We ran r²SCAN on GaIn3N4 (Cm, monoclinic) and found that its conduction-band effective mass is 0.05 m0.

We ran PBE+D3(BJ) on a sheet of Bi2Te3 (R-3m) (2 layers) and found that its conduction-band effective mass is 0.08 m0.

When a sheet of W2Se3S (Cm) (1 layer) is calculated with r²SCAN+D3(BJ), the conduction-band effective mass is 0.34 m0.

When SiC (Imm2, orthorhombic) is calculated with GFN1-xTB (tight binding), the conduction-band effective mass is 0.52 m0. Experiment gives SiC (phase not stated) an electron mass of 0.6 m_e (mean value).

We ran DFT-LDA on ZnSn3O4 (Pmm2, orthorhombic) and found that its conduction-band effective mass is 0.49 m0.

We ran GGA-PBEsol on GaBP2 (R3m, rhombohedral) and found that its conduction-band effective mass is 0.31 m0.

We ran PBEsol+D3 on SnZnSe2 (R3m) (remark: doubtful: the gap is so narrow that the bands may be inverted) and found that its conduction-band effective mass is 0.29 m0.

We ran AM05 on Mg4Cs8Sb3AsI4 (P1, triclinic) and found that its conduction-band effective mass is 0.22 m0.

When InAlZn2Sc2O8 (Cm, monoclinic) is calculated with GGA-PBE, the conduction-band effective mass is 0.29 m0.

When In5AlP3As3 (Cm, monoclinic) is calculated with GGA-PBEsol, the conduction-band effective mass is 0.03 m0.

We ran GGA-PBE on NbTaYLaO8 (P2, monoclinic) (remark: doubtful) and found that its conduction-band effective mass is 2.92 m0.

When Hf4Te3SO20 (Pm, monoclinic) is calculated with DFT-LDA, the conduction-band effective mass is 0.85 m0.

When LuYSi2O7 (C2, monoclinic) is calculated with GGA-PBEsol, the conduction-band effective mass is 0.49 m0.

We ran GGA-PBE on NbTaNa2O6 (R3, rhombohedral) and found that its conduction-band effective mass is 0.73 m0.

We ran GGA-PBE on KNaNiF6 (F-43m) and found that its conduction-band effective mass is 2.41 m0.

We ran r²SCAN on ZrLa4Si2O12 (R-3, rhombohedral) (remark: doubtful) and found that its conduction-band effective mass is 2.65 m0.

When CuI (P3m1) is calculated with DFT-LDA, the conduction-band effective mass is 0.19 m0. When CuI (F-43m) is measured, the electron mass is 0.33 m_e.

We ran GGA-PBEsol on Al2InScZn2O8 (C2/m, monoclinic) and found that its conduction-band effective mass is 0.30 m0.

When a 2D sheet of As2Si3O9 (P6_3/m, hexagonal) (1 ML) is calculated with PBE+D3(BJ), the conduction-band effective mass is 5.93 m0.

We ran GGA-PBE on W4CdZnMg2O16 (C2, monoclinic) and found that its conduction-band effective mass is 2.13 m0.

When pyrochlore Bi2Sn2O7 (Fd-3m) is calculated with rSCAN, the conduction-band effective mass is 0.40 m0.

We ran revPBE+D3 on Si3Ge3N8 (R-3m) and found that its conduction-band effective mass is 0.35 m0.

We ran r²SCAN on NbTaLu2O8 (Immm, orthorhombic) and found that its conduction-band effective mass is 1.05 m0.

When a 2D sheet of alpha-GeSe (Pnma, orthorhombic) (3-layer slab) is calculated with r²SCAN+rVV10, the conduction-band effective mass is 0.17 m0.